Q: What does RPBE ΔSCF on r2SCAN+rVV10 geometries give for a surface Ru atom (bonded to 9 Ru, and to N of the adsorbate; level with the adsorbate-free surface's top heavy atom; one of 3 alike) beside the adsorbed product of the step N2H4 → NHNH2* + H* (N2H4 dissociates at a bond to H) on bare Ru(0001) (coverage 0.99 per nm²) (remark: the product may have lower forms)?
A: The Ru 3d5/2 core-electron binding energy (CEBE) from E_F on a scale anchored to one measured line is 279.83 eV and the Ru 3d5/2 core-level shift with respect to the substrate line is -0.17 eV.

Q: What does r2SCAN ΔSCF on r2SCAN+rVV10 geometries give for a surface Ru atom (bonded to H, 6 Al and 4 Ru, and to C and Hf of the adsorbate; 0.2 Å above the adsorbate-free surface's top heavy atom) beside reacted HfCp(NMe2)3 (split into C11H22HfN3 (on Al and Ru) and H (on Ru)) on clean RuAl(110) surface (adsorbed at a surface density of 1.00 × 10¹⁴ per cm²) (remark: its lab check passed, but had no case like this; its calibration, in a metal, may not carry over; other products may be lower)?
A: The Ru 3d5/2 core-electron binding energy (CEBE) from E_F on a scale anchored to one measured line is 279.40 eV.